Simulation summary

compound, symmetry, method, result
Nb3MnC, Cm, r2SCAN, maximum local moment m_max 3.89 μ_B; Js 0.51 T; magnitude of the spin polarisation of the Fermi-level density of states 1 %
NiSc2O4, P4122, r2SCAN+U, maximum local moment m_max 1.66 μ_B; magnetic energy difference ΔE = E_other − EFM (lowest-energy other order) -2 meV per magnetic atom
Cr2Co4P3, Pnma, r2SCAN, maximum local moment m_max 2.74 μ_B; Js 0.00 T; magnitude of the spin polarisation of the Fermi-level density of states 0.00 %; magnetic energy difference ΔE = E_other − EFM (lowest-energy other order) -22 meV per magnetic atom
AgGa2ZrO6, P2/m, r2SCAN, maximum local moment m_max 0.38 μ_B; Js 0.00 T; magnetic energy difference ΔE = E_other − EFM (lowest-energy other order) -47 meV per magnetic atom